Simulation summary

[HSE06] BeAlB (space group F4̄3m): computed band gap = 0.24 eV
[HSE06+D3] ScSiTe₃ (space group R3̄): computed band gap = 1.11 eV
[Boltzmann equation in r2SCAN, with Li's mass set to 1] LiLaAlSbO₆ (space group P312), temperature: 300, grain: 20, mass of: Li, mass: 1.0: mean lattice thermal conductivity at 300 K by the Boltzmann equation in r2SCAN, with one element's mass changed = 4.88 W/(m K), lattice thermal conductivity in its best direction at 300 K by the Boltzmann equation in r2SCAN, with one element's mass changed = 5.16 W/(m K), lattice thermal conductivity in its worst direction at 300 K by the Boltzmann equation in r2SCAN, with one element's mass changed = 4.73 W/(m K), ratio of the best direction's lattice thermal conductivity to the worst's at 300 K by the Boltzmann equation in r2SCAN, with one element's mass changed = 1.09, mean lattice thermal conductivity with one isotope of each element at 300 K by the Boltzmann equation in r2SCAN, with one element's mass changed = 4.88 W/(m K), mean width of the phonons, as a share of their frequency, at 300 K by the Boltzmann equation in r2SCAN, with one element's mass changed = 2.05 %
[r²SCAN] HfZr₂TiPt₄ (space group P1): density = 13.48 g/cm³, energy above competing phases = 21 meV/atom, cohesive energy = 6.78 eV/atom, states at Fermi level = 0.45 per eV per atom